Computed values

According to r2SCAN on r2SCAN+rVV10 geometries, the adsorbed product of the step O-Si(nPr)Cl2* + H → O-SiCl2* + C3H8 (earlier: Si(nPr)Cl3 binds at O-H and loses Cl as HCl) on silanol-terminated SiO₂ (α-cristobalite, (101) face) with 4.9 single ≡Si–OH sites per nm² (at a coverage of 0.61/nm²) (remark: the product may have lower forms) has an adsorbate-induced VL shift vs. the surface before adsorption of 0.01 eV.
At the r2SCAN on r2SCAN+rVV10 geometries level, intact adsorbed iPrOH on amorphous HfO2 with 6.7 OH per nm² (coverage 0.84 per nm²) (remark: one small patch, and a learned potential made the glass) shows an adsorbate-induced VL shift vs. the surface before adsorption of -0.17 eV.
According to r2SCAN on r2SCAN+rVV10 geometries, the adsorbed product of the step Si-H* + HfCp(NMe2)3 → Si-NMe2* + HfH(C5H5)(NMe2)2 on Si(100)-(2×1), with one H on each dimer atom (coverage 0.85 per nm²) (remark: the product may have lower forms) has an adsorbate-induced VL shift vs. the surface before adsorption of -0.28 eV.
According to r2SCAN on r2SCAN+rVV10 geometries, intact adsorbed 1,2,4-triazole on amorphous Al₂O₃ with 7.2 OH groups/nm² (at a coverage of 0.90/nm²) (remark: one small patch, and a learned potential made the glass; the surface is metastable, as it has a lower form) has an adsorbate-induced VL shift vs. the surface before adsorption of -0.28 eV.